Compound  Space group  Case  Method  Remark  Result
B at the Σ9 (221)[1-10] symmetric tilt grain boundary in bcc Mo  -  interstitial, 3.36 solute atoms per nm²  r2SCAN + Landauer transport  this method missed its lab check on pure metals' clean boundaries; the solute changed the boundary's structure; may not be converged  solute contribution to the specific grain boundary resistance 0.201 fΩ m²; RA 1.09 fΩ m²; mean electron reflectance 56.7 %; conductance per area from the Landauer formula 0.5183 ×10¹⁵ S/m²
HfO₂ (hafnium oxide)  Pca2₁  silicon-vacancy pair (Si_Hf–v_Hf), in the lowest form on its migration path  GGA-PBEsol  a rival form or path lies close; not checked against measurements  relaxation volume of the defect with charge -4, electron chemical potential at the VBM 12.9 Å3; charge-state -4 relaxation volume, Fermi level pinned to the conduction band edge 5.6 Å3
clean anatase TiO₂ (101) slab  -  etch step *TiCl3 + HCl(g) → *TiCl3-Cl + H (on 1 O) (HCl splitting its H-Cl bond; once the site has reacted with 3 HCl), 1.16 nm² cell  ωB97M-V//r2SCAN+rVV10  not checked against measurements; a higher saddle may lie on the way; a lower path may exist; the saddle covers only a later part of the step; the saddle may be that of another motion  intrinsic barrier from the adsorbed state 0.39 eV; energy of the transition state relative to the isolated reactants -0.27 eV
gas-phase dissociative electron attachment e⁻ + MoOCl(OiPr) → MoCl(OiPr)⁻ + O  -  -  ωB97M-V//ωB97X-D3(BJ)  not checked against measurements  thermochemical threshold at 0 K 5.21 eV
Au (gold)  Fm3̄m  Re_Au at the (111) intrinsic stacking fault  r²SCAN  -  rhenium Bader net charge at the nearest site to the fault plane 0.74 e; distance between rhenium and its closest atom, for Re on the site nearest the fault plane 2.874 angstrom; Bader charge of Re far from the fault 0.73 e; shortest interatomic distance to Re at a site far from the fault 2.871 angstrom; ΔV_rel at a site remote from the fault plane -1.9 Å3
cubic perovskite strontium titanate  -  sodium substituting for strontium (Na_Sr), with the pure elements as reservoirs  HSE06  not checked against measurements  formation energy with the Fermi level at midgap 3.77 eV; q minimizing the formation energy E_f(q) at E_F = E_g/2 above the VBM -1 e; E_form at the VBM (q = +1) 4.18 eV; E_form at the VBM (q = -1) 5.43 eV
polar Pca2₁ HfO₂ containing Mg on 3.12% of cation sites together with compensating O-site vacancies on 1.56% of O sites  -  clamped to the polar phase's (111) plane at +1% biaxial strain, in its own lowest orientation, one quasi-random Hf31MgO63 cell  r2SCAN+rVV10  not checked against measurements  minimum pseudocubic lattice parameter 5.040 angstrom; pseudocubic lattice parameter b_pc, with a_pc ≤ b_pc ≤ c_pc 5.068 angstrom; maximum pseudocubic lattice parameter 5.249 angstrom
third transition state in the aqueous cleavage of the Si-O bond of Si(OH)2F-OSiH3 (a cluster model of SiO2) by water (helped by H2PO4⁻)  -  3 further explicit waters, etchant at 1 mol/L, associative path; at this point: Si-O breaks and H transfer  B3LYP-D4/C-PCM  -  Si(central)–O(leaving) bond length 2.276 angstrom; imaginary frequency (absolute value) 145 cm-1
clean p(2×2)-reconstructed Si(100) surface with buckled dimers  -  etch step CF4(g) → CF3 (on 1 Si) + F (on 1 Si) (CF4 breaking its C-F bond), 1.18 nm² cell  transition-state theory on r2SCAN+rVV10  not checked against measurements; a lower path may exist  log10 of the reaction rate per free site (s⁻¹) from the gas at 1 Torr and 25 °C -12.6; log10 of the reaction rate per free site (s⁻¹) from the gas at 1 Torr and 250 °C -5.9; log10 of the reaction rate per free site (s⁻¹) from the gas at 1 Torr and 600 °C -2.1; log10 k_ads→TS (s⁻¹) at 25 °C, adsorbed state as reactant -5.6; log10 k_ads→TS (s⁻¹) at 250 °C, adsorbed state as reactant 2.1
chlorine transfer from adsorbed MoCl₃ to the Si-terminated (101̄1) surface of hexagonal MoSi₂ to form adsorbed MoCl₂  -  -  RPBE//rev-vdW-DF2  this method puts whole depositions too far uphill; the surface itself rearranges; a bond is so stretched that an adsorbate may be little more than its pieces  reaction energy for separately adsorbed reactants and products -0.80 eV
SiF₂ + O⁻ channel of DEA to gaseous SiOF₂  -  -  PBE0-D3(BJ)//ωB97X-D3(BJ)  not checked against measurements  thermochemical threshold at 0 K 3.75 eV
Si₃N₄(0001) (β phase, NH₂: 6.0 nm⁻², NH: 6.0 nm⁻²)  -  N atom (in C4H13N2Si; bonded to 2 C and Si; one of 2 alike) of the adsorbed product of the step N-H* + SiH(NMe2)3 → N-SiH(NMe2)2* + HNMe2, coverage 0.67 per nm²  r2SCAN on r2SCAN+rVV10 geometries  the product may have lower forms  Bader effective charge of nitrogen in the ground state -1.55 e; final-state Bader charge of N, including the core-hole charge -1.32 e; Bader electrons gained by the adsorbate upon core-hole creation (overestimates the charge transfer) 0.11; difference between the highest and lowest initial-state N 1s shifts of like atoms 0.19 eV
gaseous tetrakis(tert-butoxo)zirconium (Zr(OtBu)4)  -  Zr atom (bonded to 4 O), isolated molecule  r2SCAN+rVV10  -  shortest Zr–O bond 1.93 angstrom; largest bonded Zr–O distance 1.94 angstrom
clean Ru(0001) surface  -  C atom (in C2H5Ga; bonded to 3 H and C) of reacted GaEt3 (split into C2H5Ga (on Ru) and 2 × C2H5 (on Ru)), coverage 0.99 per nm²  r2SCAN ΔSCF on r2SCAN+rVV10 geometries  not checked against measurements; other products may be lower; the hole is probably overscreened in this small cell; a charge-transfer final state, so the main line may lie higher  C 1s core-level shift vs. C bonded to 3 H and C in gaseous TEGa (adsorbate-free surface work function added) -0.55 eV; final-state (screening) part of the C 1s shift (relative to C bonded to 3 H and C in gaseous GaEt3, after adding the adsorbate-free surface's work function) -1.71 eV
Ruddlesden-Popper Sr3Ti2O7 with 1 Ca for Sr in 2 formula units  -  stress-free, space group P1, the ideal Ruddlesden-Popper cell's axes a ≤ b  GGA-PBEsol  the same calculation in PBEsol on the r2SCAN+rVV10 structure missed its lab check  electronic dielectric constant along a 5.52; ε_∞ along b 5.52; high-frequency relative permittivity parallel to the c axis 5.26
aqueous cleavage of the Si-O bond of Si(OH)3-OAl(OH)3⁻ (a cluster model of a silicate of Al) by F⁻  -  3 further explicit waters, etchant at 1 mol/L, an alternative to the lowest path found, associative path  ωB97M-V/C-PCM//B3LYP-D4  this method missed its lab check; continuum solvation is poor at so high a charge; the metal has fewer neighbors than in many solids, so may react far more easily than its film; the metal may hold too few waters; forms with a further bridge, which can be much lower, were left out  ΔG‡(25 °C, largest rise from reactants or any earlier minimum) 101.4 kJ/mol
polar Pca2₁ ZrO₂ containing La on 6.25% of cation sites together with compensating O-site vacancies on 1.56% of O sites  -  (001) film at +1% biaxial strain, one quasi-random Zr30La2O63 cell  r2SCAN+rVV10  -  mean q_B(La) 2.14 e; mean q_B(Zr) 2.68 e; mean q_B(O) -1.35 e
oxygen vacancy, amorphous InGaZnO₄, 3 K/ps cooling  -  168-atom sample no. 1  HSE06 (relaxed in HSE06) + transition-state theory with r2SCAN prefactors  a learned potential made the glass; not checked against measurements; the highest saddle's energy is only estimated  activation energy for defect diffusion (charge +2, 100–400 °C) 1.56 eV; lg(D_0 / cm² s⁻¹), charge state +2, Arrhenius fit over 100–400 °C -0.3
tetragonal P42/nmc Hf₀.₅Zr₀.₅O₂ with Al substituting 6.25% of the cation sites and charge-compensating vacancies on 1.56% of the O sites  -  stress-free, one quasi-random Hf15Zr15Al2O63 cell  r²SCAN  not checked against measurements; the tetragonal cell has distorted in this method  minimum pseudocubic lattice parameter 5.070 angstrom; pseudocubic lattice parameter b_pc, with a_pc ≤ b_pc ≤ c_pc 5.071 angstrom; maximum pseudocubic lattice parameter 5.223 angstrom
Si/Ir(100)  -  1.7 Si atoms/nm², most stable site  rev-vdW-DF2  this method missed its lab check on pure metals; the real surface reconstructs, unlike this one  adsorption energy (Si taken from solid Si, negative if exothermic) -2.27 eV
N on O's site in a stack of orthorhombic Hf0.5Zr0.5O2 between W(001) electrodes with 6.0 more O per nm²  -  in the electrode's outer plane at interface 1, at a site bonded to 1 W + 2 Zr, 7.5×10¹³ per cm²  HSE06  one site in one model; the defect moves or rebonds away from this site; includes another atom's leaving its site; includes a wider rearrangement of the stack; not checked against measurements  E_form (E_F = electrode Fermi level, μ referenced to molecular N₂ and O₂) 2.03 eV
hydroxylated α-Al₂O₃(0001) surface with 15.3 bridging OH groups per nm²  -  band of the O-Si stretch of SiH2 bonded to Cl and O (one mode per cell) at the reacting site after the step O-H* + SiH2Cl2 → O-SiH2Cl* + HCl, 1.4 nm² cell  GGA-PBEsol  the product may have lower forms  average length of the stretching bonds 1.623 angstrom
a-GaZnO (Ga:Zn = 1:1)  -  O atom (of a hydroxyl; neighbours Zn at 1.95 Å (which has 4 O), Zn at 1.95 Å (4 O), Zn at 2.35 Å (4 O); H at 0.970 Å; 0.97 Å from the defect) at interstitial H (charge +1; as a hydroxyl; nearest metals Zn at 2.3 Å, Zn at 2.4 Å, Zn at 2.5 Å, Zn at 2.8 Å and Zn at 3.2 Å)  r2SCAN ΔSCF  a learned potential made the glass; without the cell's charged background, about 0.2 eV higher per unit of positive charge  core-electron binding energy shift ΔCEBE of O 1s from the O mean in the defect-free film 1.74 eV
Cl_O defect in a W(110)/m-HfO₂(010)/W(110) MIM structure with 5.6 additional O atoms per nm²  -  2.1 Å from the electrode's outer plane at interface 1, at a site bonded to 2 Hf + 2 W, 9.4×10¹³ per cm²  GGA-PBEsol  one site in one model; the defect moves or rebonds away from this site; includes another atom's leaving its site; includes a wider rearrangement of the stack; not checked against measurements  E_form (E_F = electrode Fermi level, μ referenced to molecular Cl₂ and O₂) 3.56 eV